Simulation summary

r2SCAN+rVV10 gives P-3m1 Ge2Sb2Te5(0001) on P63mc CdS(0001)A an ideal work of separation of 0.37 J/m2, a closest atomic contact across the interface of 3.18 angstrom and a potential step due to the interface dipole of -0.55 eV. r2SCAN+rVV10 predicts that Fddd TiGe2(010) on Fm-3m ThGe(100) has an ideal work of separation of 2.02 J/m2, a closest atomic contact across the interface of 2.38 angstrom and a contact potential Vc of 0.73 eV. r2SCAN+rVV10 gives Pt3Sn(111) on MgF2(110) (rutile structure) (remark: this method failed a lab check: a work of adhesion's change between two substrates) an ideal work of separation of 0.48 J/m2, an adhesion work (no more than twice the surface energy of the metal) of 0.48 J/m2 and a contact angle (CA) of 136 deg. DFT (r2SCAN) gives P in place of Ge at the interface of NiGe(212) on Ge(001) (1.55×10¹⁴ per cm²) (remark: the contact is strongly strained; an idealized interface; this method failed its lab check) a relative energy (Ge site in bulk-like NiGe vs. main interface site) of 0.23 eV. r2SCAN+rVV10 gives SrNbO₃ (100) deposited on P (010) (remark: this method failed a lab check: work of separation) an ideal work of separation of 1.16 J/m2. r2SCAN+rVV10 with HSE06 band edges predicts that the La₂SiO₅ (100)/CsBr (110) heterojunction has a valence band discontinuity ΔEv (positive if higher in the film) of -0.04 eV and a conduction band discontinuity ΔEc (positive if higher in the film) of 0.64 eV. DFT (r2SCAN) gives the a-HfSiO₄–crystalline W₃TiN₄ interface (remark: a learned potential made the glass; this method failed its lab check) an effective metal work function of 4.984 eV. dielectric-dependent PBE0 predicts that an a-Hf₀.₉Al₀.₁O₁.₁₉N₀.₅₁/GaP stack (remark: a learned potential made the glass; this method failed its lab check) has a calculated gate dielectric bandgap of 4.381 eV. r2SCAN+rVV10 predicts that tetragonal HfO₂ (001) (distorted by relaxation) deposited on Ti (0001) (remark: this method missed its lab check) has a bulk static dielectric constant of the film material along the film normal of 16.9 and an electronic contribution to the film material's bulk dielectric constant along the normal of 4.48. DFT (r2SCAN) gives Sc5Si3 on AlGaN2(000-1) an interfacial energy γ of -0.67 J/m2. r2SCAN+rVV10 gives Ba₃P₂O₈ (011̄5) deposited on ZnAl₂Se₄ (100) an ideal work of separation of 0.28 J/m2, a closest atomic contact across the interface of 3.10 angstrom and a potential step due to the interface dipole of 0.31 eV. r2SCAN with HSE06 band edges gives largely disordered LaMg on amorphous Al2O3 with 4.5 O/nm² between them (remark: a learned potential made the glass; doubtful) a hole Schottky barrier of 5.424 eV. r2SCAN+rVV10 predicts that LaPd₃ (111) deposited on FeP₂ (001) has a closest atomic contact across the interface of 2.39 angstrom and a potential step due to the interface dipole of -1.54 eV. r2SCAN+rVV10 predicts that hexagonal C (0001) deposited on Ba₄Ta₂O₉ (0001) has a closest atomic contact across the interface of 3.07 angstrom and a potential step due to the interface dipole of 0.77 eV. a dielectric-dependent hybrid + SOC gives β-Al0.25Ga1.75O3/β-Al1.5Ga0.5O3 on β-Al1.25Ga0.75O3(−201) (remark: this method failed a lab check: barrier for holes) a valence band discontinuity ΔEv (positive if higher in the first layer) of 0.381 eV. r2SCAN+rVV10 gives Cr (110)/zircon-type YVO₄ (110) (remark: this method failed a lab check: a work of adhesion's change between two substrates) an ideal work of separation of 1.85 J/m2, an adhesion work (no more than twice the surface energy of the metal) of 1.85 J/m2 and a contact angle (CA) of 114 deg.